We ran DFT-r2SCAN on In2Si2O7 (space group P21/c) and found that its net magnetization is 0.00 Bohr magnetons per atom. We ran DFT-PBEsol on cubic Ni3Sb4Y3 (space group I-43d) and found that its net magnetization is 0.00 Bohr magnetons per atom. We ran DFT-HSE06 on Cu2HgGeTe3S (space group Cm) and found that its net magnetization is 0.00 Bohr magnetons per atom. We ran DFT-r2SCAN on hexagonal InN3Zr4 (space group P63/mmc) and found that its net magnetization is 0.00 Bohr magnetons per atom. When triclinic B2O5Pb2 (space group P1) is calculated with r²SCAN+rVV10, the net magnetization is 0.00 Bohr magnetons per atom. We ran DFT-PBEsol on tetragonal Ca2Ga7Pd (space group P-4m2) and found that its net magnetization is 0.00 Bohr magnetons per atom. When AgBiO2 (space group P21/m) is calculated with vdW-DF3-opt2, the net magnetization is 0.00 Bohr magnetons per atom. When hexagonal ordered Zr0.25Ti0.75 (space group P6/mmm) is calculated with DFT-r2SCAN, the net magnetization is 0.00 Bohr magnetons per atom. When orthorhombic Nb2O7Sr2 (space group Cmcm) is calculated with r²SCANh, the net magnetization is 0.00 Bohr magnetons per atom. We ran DFT-r2SCAN on monoclinic O5Y2Zr (space group C2/c) and found that its net magnetization is 0.00 Bohr magnetons per atom. When tetragonal AcIn2Ir2 (space group P4/nmm) is calculated with r²SCAN+rVV10, the net magnetization is 0.00 Bohr magnetons per atom. When tetragonal Cu4MnSe4 (space group I-42m) is calculated with DFT-r2SCAN, the net magnetization is 0.35 Bohr magnetons per atom.